Calculated properties

nickel monoarsenide (P63/mmc, No. 194) (on the lattice of NiSb) was studied in DFT (PBEsol), where its electronic DOS in a window of about ±0.2 eV centered on the Fermi energy equals 0.744 states/eV per atom, its Fermi-surface average of v_F equals 4.779 10⁵ m/s, its maximum site-projected spin moment equals 0.000 μ_B, its polarization-averaged intraband plasma energy equals 6.006 eV, its Drude plasma frequency for light polarized in the basal plane equals 6.199 eV and its ω_p ∥ c equals 5.601 eV.
Ir2TaTi (P4/mmm, No. 123) was studied in DFT (r2SCAN), where its electronic DOS in a window of about ±0.2 eV centered on the Fermi energy equals 0.566 states/eV per atom, its Fermi-surface average of v_F equals 4.589 10⁵ m/s, its polarization-averaged intraband plasma energy equals 5.352 eV, its Drude plasma frequency for light polarized in the basal plane equals 5.882 eV, its ω_p ∥ c equals 4.090 eV and its mean ρ_0 × λ over crystal directions equals 10.59 10⁻¹⁶ Ω m².